r2SCAN+rVV10 predicts that the band of the bend of CH bonded to two C and Ir (mixed with the C-C stretch of CH bonded to two C and Ir; scissor of CH2 bonded to two C; the highest in wavenumber of 8 such; one mode per cell) at the reacting site after the step O-H* + Ir(EtCp)(cod) → O-Ir(cod)* + EtCpH (cod = 1,5-cyclooctadiene) on α-cristobalite SiO2(101) with a single-silanol density of 4.9 nm⁻² (1.6 nm² surface cell) (remark: such values missed their lab check in r2SCAN+rVV10; the product may have lower forms) has an ω_harm of 1474 cm-1.